Calculated properties

DFT (r2SCAN) predicts that Ca2MgP2 (#36) has a bulk modulus of 53 GPa.